Simulation summary

According to r²SCAN on HSE06 geometries, Sc_{Hf} in HfO₂ (space group Pca2₁) (charge 0, spin 1/2, about C1 symmetry, nucleus: O with 2 Hf at 2.02 to 2.11 Å and 1 Sc at 2.16 Å, 2.68 Å from the atom with the most spin) (remark: a lower, rearranged state exists; the electron may be partly the host's own) has a Voronoi atomic spin population ρ of 0.064 electrons.

According to PBEsol on HSE06 geometries, Co_{Hf} in HfSiO₄ (space group I4₁/amd) (charge 0, spin 5/2, about Cs symmetry, nucleus: Co with 6 O at 1.98 to 2.12 Å, part of the defect and with the most spin) has a Voronoi atomic spin population ρ of 3.072 electrons.

According to DD-PBE0 on HSE06 geometries, the V_{Ge}-P_{Ge} associate in diamond-cubic Ge (space group Fd-3m) (at the measured lattice, charge 0, spin 1/2, about Cs symmetry, nucleus: Ge with 3 Ge at 2.47 to 2.56 Å, 3.51 Å from the atom with the most spin, mean of 2 alike) (remark: probably depends on the cell's size; sensitive to the k-mesh) has a Voronoi atomic spin population ρ of 0.040 electrons.

According to PBEsol on HSE06 geometries, the Zn_{Si}-Se_{Si} associate in diamond cubic Si (charge +1, spin 1/2, about Cs symmetry, nucleus: Si with 4 Si at 2.35 to 2.36 Å, 3.8 Å from the atom with the most spin, mean of 2 alike, the higher in isotropic coupling's size of 2 such) (remark: probably depends on the cell's size) has a Voronoi atomic spin population ρ of 0.016 electrons.

According to DD-PBE0 on HSE06 geometries, the Ti_{Zr}-Si_{Zr} associate in monoclinic ZrO₂ (charge -1, spin 1/2, about C1 symmetry, nucleus: Zr with 7 O at 2.07 to 2.25 Å, 3.37 Å from the atom with the most spin) has a Voronoi atomic spin population ρ of 0.002 electrons.

According to r²SCAN on HSE06 geometries, Cl on C's site next to Ti on Si's site in 4H-SiC (space group P63mc) (4H polytype, charge -1, spin 1, on the quasi-cubic site of C and the quasi-cubic site of Si, about Cs symmetry, nucleus: Si with 4 C at 1.81 to 1.91 Å, 3.17 Å from the atom with the most spin, mean of 4 alike) has a Voronoi atomic spin population ρ of 0.015 electrons.

According to hybrid DFT (HSE06), the Hᵢ-N_{O} associate in cubic Y₂O₃ (space group Ia-3) (charge -1, spin 1/2, about C1 symmetry, nucleus: Y with 6 O at 2.24 to 2.39 Å, 3.78 Å from the atom with the most spin) (remark: this charge is never the stable one) has a Voronoi atomic spin population ρ of 0.142 electrons, a l = 0 projected spin population in the atom's PAW sphere of 0.006 electrons, a l = 1 component of the spin population in the atom's PAW sphere of 0.021 electrons, an integrated d spin density inside the atomic PAW sphere of 0.067 electrons and a f-orbital spin population in the atom's PAW sphere of 0.004 electrons.

At the DD-PBE0 on HSE06 geometries level, the Si_{Al}-Mg_{Al} associate in corundum (Al₂O₃) (charge -1, spin 1/2, about C1 symmetry, nucleus: Si with 3 O at 1.69 to 1.74 Å, part of the defect and with the most spin) (remark: this charge is never the stable one) shows a Voronoi atomic spin population ρ of 0.524 electrons.

According to r²SCAN on HSE06 geometries, the V_{La}-Hf_{La} associate in A-La₂O₃ (charge +1, spin 1/2, about C1 symmetry, nucleus: Hf with 6 O at 2.09 to 2.17 Å, part of the defect, 3.99 Å from the atom with the most spin) (remark: a lower, rearranged state exists) has a Voronoi atomic spin population ρ of 0.000 electrons.

According to DD-PBE0 on HSE06 geometries, Sc_{Hf} in HfZrO₄ (space group Pc) (polar orthorhombic phase, Hf and Zr in alternate (001) planes, charge +1, spin 1, about C1 symmetry, nucleus: Hf with 7 O at 2.02 to 2.25 Å, 2.25 Å from the atom with the most spin) (remark: a lower, rearranged state exists) has a Voronoi atomic spin population ρ of -0.012 electrons.

According to DD-PBE0 on HSE06 geometries, Te on As's site next to a vacancy of Ga in zinc-blende GaAs (space group F-43m) (charge 0, spin 1, about C3v symmetry, nucleus: As with 3 Ga at 2.44 to 2.46 Å, with the most spin, mean of 3 alike) (remark: the ground state is unsure; probably depends on the cell's size) has a Voronoi atomic spin population ρ of 0.301 electrons.

At the PBEsol on HSE06 geometries level, the Hᵢ-Sn_{Ge} associate in zinc-blende SiGe (an ordered alloy, charge 0, spin 1/2, about C3v symmetry, nucleus: Si with 1 H at 1.56 Å, 3 Ge at 2.39 Å and 1 Sn at 2.85 Å, 2.85 Å from the atom with the most spin) (remark: this charge is never the stable one; sensitive to the k-mesh) shows a Voronoi atomic spin population ρ of 0.039 electrons.